Computed values

compound & symmetry & system & functional & Λ$_{median}$ of heat-carrying phonons [nm] & median heat-carrier speed [km/s] & κ-weighted median phonon relaxation time [ps] \\
\hline
MgCaF$_{4}$ & C2/c & temp. 300 K & r²SCAN & 12 & 3.3 & 3.3 \\